DFT results

Within SCAN, MgCdZn2O4 (space group R3m) is found to have an enthalpy of formation of -1.82 eV per atom.
Within DFT-PBEsol, a neutral Cl vacancy in vacancy-ordered double perovskite Cs2SnCl6 (space group Fm-3m) (36-atom cell, from the pure elements) (remark: doubtful: it includes the strain energy of another functional's geometry) is found to have a defect formation enthalpy ΔH$_f$ of 2.23 eV.
Within DFT-PBEsol, Ge incorporated on the Al sublattice (6-fold site) in Al$_2$SiO$_5$ (space group Pnnm) (1 out of 8) is found to have an energy of substitution of 5.63 eV.
Within DFT-PBEsol, intermetallic CoNi (space group Pmmn) is found to have a cell volume per atom of 10.4 Å³ per atom.
Measurements on Y2O3 (cubic, Ia-3) find a mean surface energy of 1.66 J/m² (surface enthalpy). Within DFT-PBEsol, the (0001) surface of A-type Y2O3 (space group P-3m1) (17.7 Å film) is found to have a surface energy of 0.86 J/m2.
Within DFT-PBE, Ru incorporated on the Co sublattice in titanium cobalt silicide (TiCoSi) (space group P$\bar{6}$2m) (doped with 16.7% ruthenium) (remark: doubtful) is found to have a total spin magnetic moment of the cell of 0.318 μ_B.
Within PET-OMAD-S (machine-learned potential), In$_3$PAsSb (space group P3m1) (remark: without LO-TO splitting) is found to have a highest optical phonon frequency at Γ of 301 cm^-1.
Au incorporated on the Pd sublattice (site 2 of 3) in intermetallic Y$_3$Pd$_4$ (space group R$\bar{3}$) (1 out of 16) was studied in optB88-vdW (remark: doubtful: it includes the strain energy of another functional's geometry), where its energy of substitution equals 0.16 eV.
The (001) facet of ordered Sn$_{0.25}$Ge$_{0.75}$ (space group C2/m) (21.5-Å-thick slab passivated with hydrogen) was studied in DFT-PBEsol (remark: doubtful), where its DOS near E$_F$ (about ±0.2 eV) equals 0.041 states/eV per atom.
MgSc2N2F2 (space group F-43m) was studied in SevenNet-0 (machine-learned potential), where its enthalpy of formation equals -2.26 eV per atom.
A two-dimensional crystal of BiSbS$_2$I$_2$ (space group Pmc2$_1$) (number of layers: 1) was studied in HSE06@PBE, where its EA equals 4.24 eV.
Within DFT-PBEsol, Ti incorporated on the Mn sublattice in intermetallic MnPd$_2$ (space group Pnma) (1 out of 8) is found to have a unit cell dimension a of 5.406 Å, a b-axis lattice constant of 3.928 Å, a unit cell dimension c of 8.068 Å, a mean dopant-site bond length (CN = 12) of 2.724 Å and a change in average atomic volume of 0.461 %.
A sheet of InGaSeTe (space group P3m1) (2 layers) was studied in PBE+D3, where its conduction-band effective mass equals 0.13 m₀.
The (11-20) surface of Sn2CGe (space group R3m) (7.9 Å film) was studied in DFT-PBEsol, where its computed electronic band gap equals 0.15 eV.
Within DFT (LDA), a two-dimensional crystal of Sb$_2$S$_3$ (space group Pnma) (number of layers: 1) (remark: doubtful: it includes the strain energy of another functional's geometry) is found to have an enthalpy of formation of -0.26 eV per atom.
Within DFT-PBE, ordered AlP$_{0.8}$As$_{0.2}$ (space group R3m) is found to have a unit cell dimension a of 3.925 Å and a unit cell dimension c of 48.07 Å.